Computed values

monoclinic AlGa<sub>2</sub>AsO<sub>7</sub> (Cm, #8), on the lattice of AlGa2PO7 by r2SCAN => ⟨ε<sub>∞</sub>⟩ 3.261, direction-averaged n(0) 1.806
tetragonal Ca<sub>2</sub>SF<sub>2</sub> (I4/mmm, #139) by r²SCAN+D4 => ⟨ε<sub>∞</sub>⟩ 3.613, direction-averaged n(0) 1.901, refractive index difference n<sub>e</sub> − n<sub>o</sub> -0.156
CdZnS2 (R3m), +1.5% shear strain between [0001] and [11-20] by PBEsol (remark: doubtful) => ⟨ε<sub>∞</sub>⟩ 6.312, direction-averaged n(0) 2.512
tetragonal Ca<sub>4</sub>Sc<sub>4</sub>Ga<sub>2</sub>O<sub>13</sub> (I-42m, #121) by PBEsol => ⟨ε<sub>∞</sub>⟩ 3.169, direction-averaged n(0) 1.780, refractive index difference n<sub>e</sub> − n<sub>o</sub> -0.004